First-principles data

When gaseous MoOBr3 (name: tribromooxomolybdenum) is calculated with ωB97M-V//ωB97X-D3(BJ), the change in the cation's energy on relaxing from the neutral's geometry is -0.32 eV and the change in the anion's energy on relaxing from the neutral's geometry is -0.47 eV.
When gaseous Sn(NHMe)(NEtMe) (name: (ethylmethylamido)(methylamido)tin) is calculated with ωB97M-V//ωB97X-D3(BJ), the change in the cation's energy on relaxing from the neutral's geometry is -0.47 eV.
When gaseous SiH3(OEt) (name: ethoxysilane) is calculated with ωB97M-V//ωB97X-D3(BJ), the change in the cation's energy on relaxing from the neutral's geometry is -0.49 eV.
When gaseous Ir(NMe2)3 (name: tris(dimethylamido)iridium) is calculated with ωB97M-V//ωB97X-D3(BJ), the change in the cation's energy on relaxing from the neutral's geometry is -0.04 eV.